Computed values

PBEsol gives Sn2Ge3SiN8 (R3m, rhombohedral) (-0.75% strain applied along the [0001] axis) an energy relative to the unstrained cell of 0.776 meV/atom and a uniaxial stress, positive in tension of -3.083 GPa. r2SCAN+D3(BJ)-ATM gives chalcostibite copper antimony disulfide (biaxial ε∥ = -1.6%, (001) plane) an energy relative to the unstrained cell of 3.761 meV/atom and a mean in-plane stress, positive in tension of -1.864 GPa. HSE12 gives Ge4Si3C (Pm, monoclinic) (biaxial ε∥ = -1.2%, (100) plane) an energy relative to the unstrained cell of 3.897 meV/atom and a mean in-plane stress, positive in tension of -2.854 GPa. PBEsol gives GaScIn2N4 (Cm) (+1% biaxial strain in the (100) plane) an energy relative to the unstrained cell of 2.939 meV/atom and a mean in-plane stress, positive in tension of 4.034 GPa.